Task: estimate the r²SCAN result for Mn2FeGe (space group F-43m, cubic) (remark: doubtful; without LO-TO splitting).
Answer: highest Γ-point phonon frequency 286 cm⁻¹